Relaxed structures from a DFT study of Mg on Cu's site next to a vacancy of Cu in Cu2O (Pn-3m)

They can include metastable forms and reference structures, such as a clean host or a free molecule. Learned potentials proposed many of the starting structures, and made any amorphous part.

A periodic cell (Cu78MgO40), relaxed in HSE06:
119
Lattice="-8.5633 4.2816 8.5633 8.5633 -8.5633 4.2816 8.5633 4.2816 8.5633" pbc="T T T"
Cu 1.018 -1.06 1.018
O 2.121 -2.102 2.093
Cu 1.158 1.316 3.125
Cu 3.203 -1.028 3.159
O 0.09 0.123 4.126
O 4.23 -4.28 4.247
O 4.297 0.029 4.23
Cu 7.441 -7.516 5.296
Cu 5.29 -5.367 5.321
Cu 3.187 -3.174 5.32
Cu 1.112 -0.965 5.252
Cu 5.335 -1.041 5.347
Cu -1.025 1.102 5.266
Cu 3.223 1.107 5.291
Cu 7.387 -3.208 5.352
O 6.329 2.21 6.235
O 2.151 2.19 6.347
O 6.369 -6.45 6.381
O 2.138 -2.056 6.375
O -2.139 2.101 6.393
O 6.369 -2.115 6.461
Cu -3.249 1.044 7.448
Cu 5.333 1.138 7.398
Cu 7.412 3.225 7.365
Cu 7.386 -5.357 7.49
Cu 1.121 -3.158 7.475
Cu 5.29 -3.198 7.521
Cu -0.947 -0.991 7.509
Cu 3.225 -1.007 7.465
Cu 7.441 -1.049 7.546
Cu 1.119 1.124 7.472
Cu -5.402 3.209 7.549
Cu -1.054 3.161 7.468
Cu 3.237 3.212 7.458
Cu 9.455 -3.195 7.57
O 4.315 0.058 8.537
O 0.081 4.202 8.515
O 4.23 -4.284 8.595
O 8.386 -4.273 8.626
O 8.496 0.022 8.642
O 0.081 0.078 8.609
O 4.315 4.222 8.587
O -4.378 4.304 8.654
Cu 11.794 -3.252 9.454
Cu 5.321 -5.369 9.646
Cu 9.554 -5.321 9.628
Cu 9.618 -1.093 9.635
Cu 3.204 -3.181 9.689
Cu 7.359 -3.188 9.718
Cu 1.133 -1.015 9.687
Cu 5.315 -1.023 9.67
Cu -1.054 1.119 9.656
Cu 3.237 1.068 9.666
Cu 5.333 3.142 9.727
Cu -3.248 3.236 9.676
Cu 1.119 3.157 9.653
Cu 7.413 1.055 9.759
O 10.751 -2.206 10.616
O -2.139 2.179 10.731
O 2.188 -2.077 10.79
O 6.327 -2.098 10.801
O 2.151 2.09 10.777
O 6.329 2.07 10.889
Cu 9.696 -3.268 11.719
Cu 13.878 -3.26 11.735
Cu -1.204 -1.095 11.688
Cu 11.768 -1.102 11.716
Cu 9.658 1.081 11.749
Cu -3.114 5.324 11.749
Cu 1.054 -3.19 11.77
Cu 7.491 -1.069 11.821
Cu 0.991 1.037 11.777
Cu -3.242 1.086 11.759
Cu 3.223 3.174 11.833
Cu 7.501 3.239 11.775
Cu 5.335 5.321 11.777
Cu 5.268 -3.199 11.861
Cu -1.025 3.178 11.858
Cu 1.112 5.245 11.872
Cu 3.231 -1.031 11.952
Cu 5.254 1.03 12.053
O -0.177 -0.011 12.779
O 8.645 -0.031 12.841
O 4.298 4.251 12.895
O 0.09 4.157 12.999
O 4.207 -0.032 13.208
Cu 0.892 -1.089 13.835
Cu 7.616 -3.292 13.897
Cu 11.789 -3.276 13.941
Cu 5.517 -1.143 13.919
Cu 9.684 -1.125 13.931
Cu 7.613 1.085 13.909
Cu 5.45 3.238 13.938
Cu -1.062 5.323 13.912
Cu 3.164 -3.062 13.961
Cu 1.157 2.964 13.999
Cu 3.203 5.308 13.965
O 2.206 -1.785 14.947
O 6.592 -2.21 14.988
O 10.701 -2.227 15.031
Mg 3.201 -0.001 14.984
O 2.206 1.783 15.022
O 6.591 2.208 14.981
O 2.121 6.382 15.031
Cu 3.164 3.061 16.008
Cu 7.613 -1.086 16.06
Cu 11.75 -1.109 16.086
Cu 5.517 1.141 16.05
Cu 1.018 5.34 16.106
O 4.206 0.03 16.761
O 4.185 4.258 17.033
O 8.646 0.03 17.128
Cu 5.253 -1.032 17.916
Cu 7.491 1.068 18.148
Cu 5.268 3.197 18.108
Cu 3.161 5.353 18.138
Cu 9.658 -1.083 18.22
O 6.327 2.097 19.168
O 8.496 -0.023 21.327

A periodic cell (Cu78MgO40), relaxed in DD-r2SCAN (12.1% exact exchange):
119
Lattice="-8.4975 4.2487 8.4975 8.4975 -8.4975 4.2487 8.4975 4.2487 8.4975" pbc="T T T"
Cu 1.018 -1.056 1.007
O 2.118 -2.076 2.084
Cu 3.198 -1.012 3.139
Cu 1.171 1.31 3.117
O 0.107 0.122 4.092
O 4.207 -4.247 4.215
O 4.292 0.035 4.198
Cu 7.4 -7.46 5.248
Cu 1.123 -0.955 5.212
Cu -1.002 1.094 5.222
Cu 3.214 1.099 5.248
Cu 5.262 -5.328 5.279
Cu 7.346 -3.191 5.319
Cu 3.176 -3.147 5.282
Cu 5.318 -1.029 5.31
O 6.287 2.19 6.178
O 6.34 -6.4 6.328
O 2.138 -2.035 6.33
O -2.11 2.082 6.342
O 2.141 2.179 6.285
O 6.34 -2.099 6.417
Cu 5.301 1.131 7.339
Cu 7.364 3.2 7.295
Cu 7.346 -5.308 7.427
Cu 1.128 -3.131 7.42
Cu 3.217 -0.994 7.412
Cu -3.218 1.036 7.386
Cu 1.123 1.12 7.409
Cu -1.03 3.133 7.409
Cu 3.224 3.187 7.391
Cu 5.262 -3.172 7.466
Cu 9.384 -3.134 7.503
Cu -0.921 -0.984 7.458
Cu 7.4 -1.039 7.497
Cu -5.356 3.178 7.492
O 0.099 4.164 8.448
O 4.207 -4.252 8.53
O 0.099 0.084 8.546
O 4.297 0.065 8.478
O 4.298 4.183 8.517
O 8.33 -4.22 8.553
O 8.441 0.029 8.587
O -4.347 4.266 8.597
Cu 11.713 -3.239 9.38
Cu 9.484 -5.269 9.548
Cu 5.292 -5.329 9.572
Cu 3.192 -3.157 9.619
Cu 7.306 -3.159 9.648
Cu 9.557 -1.084 9.562
Cu 1.142 -1.003 9.617
Cu 5.285 -1.014 9.602
Cu -1.03 1.114 9.585
Cu 3.224 1.06 9.604
Cu 1.123 3.128 9.586
Cu -3.218 3.212 9.608
Cu 7.364 1.047 9.699
Cu 5.302 3.116 9.656
O 10.684 -2.192 10.53
O 2.187 -2.058 10.713
O 6.281 -2.084 10.73
O 2.141 2.069 10.709
O -2.11 2.165 10.652
O 6.288 2.057 10.816
Cu 9.639 -3.247 11.626
Cu 13.783 -3.236 11.641
Cu -1.192 -1.091 11.595
Cu 11.689 -1.093 11.624
Cu 1.059 -3.167 11.681
Cu 7.441 -1.061 11.737
Cu 0.986 1.019 11.695
Cu -3.206 1.079 11.671
Cu 9.596 1.08 11.663
Cu 3.215 3.148 11.746
Cu 7.458 3.216 11.686
Cu -3.064 5.287 11.652
Cu 5.318 5.276 11.684
Cu 5.227 -3.175 11.781
Cu -1.002 3.154 11.772
Cu 1.122 5.202 11.782
Cu 3.216 -1.011 11.862
Cu 5.214 1.039 11.969
O -0.167 -0.031 12.69
O 8.594 -0.031 12.744
O 4.292 4.212 12.796
O 0.107 4.126 12.903
O 4.175 -0.012 13.11
Cu 0.887 -1.117 13.74
Cu 7.576 -3.266 13.785
Cu 11.715 -3.256 13.831
Cu 5.496 -1.121 13.783
Cu 9.625 -1.119 13.822
Cu 7.568 1.07 13.812
Cu 5.434 3.209 13.84
Cu -1.04 5.28 13.806
Cu 3.15 -3.041 13.871
Cu 1.171 2.937 13.877
Cu 3.198 5.259 13.855
O 6.556 -2.183 14.857
O 10.635 -2.215 14.913
O 2.212 -1.768 14.855
Mg 3.187 -0.001 14.87
O 2.211 1.766 14.886
O 6.556 2.181 14.884
O 2.118 6.323 14.91
Cu 7.568 -1.071 15.928
Cu 3.149 3.039 15.869
Cu 11.673 -1.103 15.961
Cu 5.496 1.12 15.958
Cu 1.019 5.303 15.987
O 4.174 0.01 16.63
O 4.15 4.23 16.895
O 8.594 0.029 16.997
Cu 5.213 -1.04 17.771
Cu 7.442 1.059 18.004
Cu 5.226 3.173 17.959
Cu 3.142 5.318 17.999
Cu 9.596 -1.082 18.077
O 6.281 2.082 19.01
O 8.441 -0.031 21.153

A periodic cell (Cu78MgO40), relaxed in r2SCAN:
119
Lattice="-8.4939 4.2469 8.4939 8.4939 -8.4939 4.2469 8.4939 4.2469 8.4939" pbc="T T T"
Cu 1.02 -1.065 1.004
O 2.123 -2.064 2.097
Cu 1.178 1.309 3.13
Cu 3.208 -1.005 3.152
O 0.112 0.116 4.09
O 4.206 -4.242 4.218
O 4.308 0.038 4.209
Cu 7.409 -7.456 5.236
Cu 1.127 -0.956 5.214
Cu -1 1.09 5.217
Cu 5.267 -5.324 5.274
Cu 7.362 -3.199 5.326
Cu 3.175 -3.146 5.288
Cu 5.334 -1.028 5.318
Cu 3.216 1.084 5.265
O 6.278 2.185 6.175
O 6.354 -6.393 6.318
O 2.137 -2.036 6.338
O -2.109 2.077 6.337
O 2.129 2.174 6.279
O 6.354 -2.103 6.422
Cu 5.293 1.129 7.338
Cu 7.361 3.195 7.282
Cu 7.361 -5.297 7.414
Cu 1.125 -3.134 7.422
Cu 3.217 -0.993 7.417
Cu -3.223 1.034 7.378
Cu 1.114 1.116 7.406
Cu -1.031 3.132 7.402
Cu 3.216 3.186 7.379
Cu 5.266 -3.171 7.465
Cu 9.376 -3.081 7.495
Cu -0.926 -0.993 7.461
Cu 7.41 -1.04 7.503
Cu -5.359 3.169 7.481
O 0.093 4.166 8.443
O 4.206 -4.253 8.522
O 8.34 -4.2 8.538
O 0.093 0.08 8.545
O 4.295 0.066 8.484
O 4.296 4.179 8.502
O 8.44 0.042 8.59
O -4.358 4.258 8.593
Cu 11.706 -3.241 9.382
Cu 9.467 -5.263 9.547
Cu 5.291 -5.329 9.564
Cu 3.19 -3.161 9.613
Cu 7.304 -3.158 9.641
Cu 9.556 -1.079 9.557
Cu 1.141 -1.005 9.613
Cu 5.283 -1.021 9.599
Cu -1.031 1.114 9.585
Cu 3.216 1.059 9.608
Cu 1.114 3.129 9.582
Cu 5.294 3.117 9.649
Cu -3.223 3.212 9.609
Cu 7.361 1.05 9.705
O 10.681 -2.187 10.527
O -2.109 2.169 10.65
O 2.187 -2.062 10.707
O 6.275 -2.092 10.728
O 2.129 2.071 10.708
O 6.279 2.061 10.812
Cu 9.634 -3.243 11.621
Cu 13.778 -3.227 11.635
Cu -1.19 -1.09 11.593
Cu 11.684 -1.087 11.621
Cu -3.048 5.282 11.647
Cu 1.062 -3.17 11.677
Cu 7.43 -1.061 11.734
Cu 0.973 1.014 11.687
Cu -3.203 1.082 11.67
Cu 9.588 1.092 11.666
Cu 3.216 3.162 11.722
Cu 7.455 3.213 11.681
Cu 5.334 5.274 11.669
Cu 5.215 -3.178 11.78
Cu -1 3.156 11.77
Cu 1.127 5.201 11.772
Cu 3.213 -1.008 11.851
Cu 5.203 1.048 11.962
O -0.154 -0.049 12.696
O 8.583 -0.026 12.736
O 4.309 4.207 12.777
O 0.112 4.13 12.897
O 4.155 0.007 13.098
Cu 0.882 -1.168 13.739
Cu 5.496 -1.109 13.735
Cu 7.567 -3.255 13.773
Cu 11.711 -3.255 13.817
Cu 9.618 -1.114 13.811
Cu 7.55 1.06 13.815
Cu 5.447 3.211 13.834
Cu 3.209 5.25 13.835
Cu -1.039 5.279 13.8
Cu 3.145 -3.045 13.873
Cu 1.178 2.937 13.857
O 6.54 -2.168 14.835
O 10.631 -2.213 14.896
O 2.225 -1.771 14.871
Mg 3.183 -0.001 14.864
O 2.225 1.77 14.857
O 6.54 2.167 14.893
O 2.123 6.309 14.89
Cu 7.55 -1.061 15.913
Cu 11.669 -1.103 15.945
Cu 3.144 3.044 15.855
Cu 5.496 1.108 15.993
Cu 1.02 5.309 15.982
O 4.155 -0.009 16.63
O 4.136 4.234 16.887
O 8.584 0.024 16.992
Cu 5.202 -1.05 17.765
Cu 5.215 3.176 17.948
Cu 7.43 1.06 17.994
Cu 3.135 5.323 17.999
Cu 9.588 -1.094 18.062
O 6.275 2.091 19
O 8.439 -0.044 21.137
